{"formula": "fivefold site of ScF3(100)", "case": "reaction Sc* + N2H4(g) → Sc(N2H4)* at a top Sc atom (originally bonded to 5 F), surface area of 1.62 nm² per cell", "xc": "rev-vdW-DF2//r2SCAN+rVV10", "remark": "not checked against measurements; includes a rearrangement of the surface", "reaction energy of the ligand's uptake [eV]": -1.87}
{"formula": "fluorinated (-111) facet of m-ZrO2 carrying 18.0 F per square nanometre", "case": "reaction Zr(CH3COO)2* + F* + CH3COOH(g) → Zr(CH3COO)3* + HF(g) at a top Zr atom (originally bonded to 6 F; already out on the surface, 6.4 Å from its lattice site), reconstructed surface, 1.33 nm² cell", "xc": "rev-vdW-DF2//r2SCAN+rVV10", "remark": "not checked against measurements; includes a rearrangement of the surface; the surface has many rebuilt forms, and lower ones may exist; the surface is metastable, as it has a lower form", "reaction energy of the ligand's uptake [eV]": -0.50}
{"formula": "SnF4(001) slab", "case": "reaction Sn(NH2)2* + F* + NH3(g) → Sn(NH2)3* + HF(g) at a top Sn atom (originally bonded to 6 F), surface area of 1.65 nm² per cell", "xc": "ωB97M-V//r2SCAN+rVV10", "remark": "not checked against measurements", "reaction energy of the ligand's uptake [eV]": 0.09}
{"formula": "HfF4(-111) slab", "case": "reaction HfH* + F* + H2(g) → HfH2* + HF(g) at a top Hf atom (originally bonded to 6 F), surface area of 1.78 nm² per cell", "xc": "HSE06-D3(BJ)//r2SCAN+rVV10", "remark": "not checked against measurements", "reaction energy of the ligand's uptake [eV]": 1.99}
{"formula": "surface site with coordination number 5 on α-AlF3(01-12)", "case": "reaction Al* + F* + Htfac(g) → Al(tfac)* + HF(g) (tfac = trifluoroacetylacetonate) at a top Al atom (originally bonded to 5 F), surface area of 1.92 nm² per cell", "xc": "RPBE//r2SCAN+rVV10", "remark": "not checked against measurements", "reaction energy of the ligand's uptake [eV]": 0.13}
{"formula": "amorphous ZrF4 (a-ZrF4)", "case": "reaction Zr* + F* + CH3OH(g) → Zr(OCH3)* + HF(g) at a top Zr atom (originally bonded to 6 F), surface area of 1.39 nm² per cell", "xc": "r2SCAN+rVV10", "remark": "not checked against measurements; one site of one small amorphous model", "reaction energy of the ligand's uptake [eV]": 0.03}
{"formula": "fivefold site of GaF3(01-12)", "case": "reaction Ga(OiPr)2* + F* + iPrOH(g) → Ga(OiPr)3* + HF(g) at a top Ga atom (originally bonded to 5 F), surface area of 2.01 nm² per cell", "xc": "r2SCAN+rVV10", "remark": "not checked against measurements; a state is an ion pair, not a neutral adsorbed molecule; a state may be metastable", "reaction energy of the ligand's uptake [eV]": 0.42}